DFT results

- reduced-density amorphous InGaZnO4 (ρ = 5.24 g cm⁻³), Zn atom (bonded to 5 O at 2.00 to 2.18 Å), defect-free, melt-quenched sample 2: r2SCAN (remark: such values missed their lab check; a learned potential made the glass; the sign means little, as η is near 1) QCC C_Q for Zn-67 -20.2 MHz, quadrupolar asymmetry 0.94